First-principles data

compound  space group  system  method  density of states within about 0.4 eV of the Fermi level [states/eV per atom]
ZrSe<sub>3</sub>  P2<sub>1</sub>/m, monoclinic  lanthanum at the zirconium position, doped with 12.5% lanthanum  rev-vdW-DF2  0.304
Co<sub>2</sub>HfSi<sub>2</sub>  I4/mmm, tetragonal  indium at the silicon position, doped with 25% indium  LDA  0.648
Hf<sub>2</sub>ZrTi<sub>3</sub>NiAl<sub>2</sub>  Pm, monoclinic  -  SCAN  0.968
CoNi<sub>3</sub>Si<sub>8</sub>  Pm-3m, cubic  neutral silicon antisite on the nickel site, supercell size: 24 atoms  PBE  0.280